Simulation summary

a-InGaZnO4, H atom (neighbours Ga at 1.55 Å (which has 3 O); nearest O at 2.71 and 2.74 Å) at an O vacancy holding one H (charge -1; as H on metal; the missing O was bonded to 2 Ga and 1 Zn; nearest metals Ga at 1.6 Å, Zn at 1.6 Å, Ga at 1.9 Å, Zn at 3.6 Å and Ga at 3.8 Å) by HSE06 on r²SCAN geometries (remark: such values missed their lab check, which had only other elements; a learned potential made the glass; metals trap two of the electrons, and in HSE06 such forms are almost never as stable as charge +1; includes a lasting rearrangement of the glass) => C_Q(²H) 0.080 MHz, EFG asymmetry parameter η 0.01